Simulation summary

When WCl6 adsorbed on bare RuAl(110) (coverage 1.00 per nm², intact) is calculated with rev-vdW-DF2 (remark: at best metastable, as a reacted form is lower in r2SCAN+rVV10), the shortest Cl-Ru bond length between adsorbate and surface is 2.41 Å. When atomic Cl/Ru(10-10), clean surface (1.09 adsorbates per nm²) is calculated with rev-vdW-DF2, the shortest Cl-Ru bond length between adsorbate and surface is 2.39 Å.